Calculated properties

With PBEsol+SOC, we obtain for hexagonal Co<sub>5</sub>Ca [#191] a density of states within about 0.2 eV of the Fermi level of 1.599 states/eV per atom, a largest spin moment on one atom of 1.702 μB and a largest orbital moment on one atom, in size of 0.124 μB.